DFT results

formula	symmetry	case	theory	remark	E_surf [J/m^2]
(110) Y2PdAg surface	#123	d_slab = 19.8 Å	HSE06 hybrid DFT	doubtful: it includes the strain energy of another functional's geometry	1.0
(110) ScNiSn surface	#216	d_slab = 10.8 Å	vdW-DF-cx	doubtful: it includes the strain energy of another functional's geometry	1.5
(010) NaCNS surface	#62	d_slab = 10.0 Å	r2SCAN meta-GGA	-	0.2
Li2BaGeO4	I-42m	(100) surface, 8.1 Å film	BEEF-vdW	doubtful: it includes the strain energy of another functional's geometry	0.8
(10-10) Sc2Ir3Zn surface	#164	d_slab = 11.5 Å	DFT (PBEsol)	-	2.3
(100) Zn2NBr surface	#33	d_slab = 6.2 Å	vdW-DF-cx	doubtful: it includes the strain energy of another functional's geometry	0.8
(010) InAl3P3As surface	#8	d_slab = 9.9 Å	DFT (PBEsol)	-	0.9
HgS	Pmmn	(001) surface, 12.4 Å film	r2SCAN meta-GGA	doubtful: the cell's symmetry or starting geometry may have kept it from a lower structure	0.4
(001) SrFeN2 surface	#14	d_slab = 12.3 Å	DFT (PBEsol)	-	1.0
(10-10) CaNi2Ga surface	#194	d_slab = 10.6 Å	vdW-DF-cx	doubtful: it includes the strain energy of another functional's geometry	1.8
(110) Hf3SiN surface	#63	d_slab = 9.6 Å	r2SCAN meta-GGA	-	2.4
(110) TiVMoCo surface	#216	d_slab = 4.2 Å	MACE-MPA-0 (machine-learned potential)	-	2.1